DFT results

the reaction CHCHO* → C2H2* + O* on Ir(100) by harmonic transition-state theory on optB88-vdW//rev-vdW-DF2 (remark: the same calculation in rev-vdW-DF2 missed its lab check on barriers) → log10 of the forward rate constant in s⁻¹ (200 °C) 3.7, log10 of the forward rate constant in s⁻¹ (300 °C) 5.4, log10 of the forward rate constant in s⁻¹ (400 °C) 6.5, log10 of the backward rate constant in s⁻¹ (300 °C, per site at unit coverages) 1.1